First-principles data

PBE predicts that AuNaH$_{2}$O$_{2}$ (#6) (remark: doubtful: it includes the strain energy of another functional's geometry) has a heat of formation of -0.6 eV/atom.

PET-MAD-S 1.6 (machine-learned potential) predicts that Mg$_{2}$NF (#164) has a heat of formation of -1.8 eV/atom.

LDA gives SnSi$_{7}$C$_{8}$ (#160) (remark: doubtful: it includes the strain energy of another functional's geometry) a heat of formation of -0.1 eV/atom.

PET-OMat-S (machine-learned potential) predicts that Ag2NiSn (Pmmn) has a heat of formation of 0.0 eV/atom.